Computed values

Within GGA-PBE, AgF₄ (space group P2₁/c) is found to have a formation energy of -0.78 eV/atom.